PdIn [Pm-3m]
functional: GGA-PBEsol
net magnetic moment μ: 0.0 μB per atom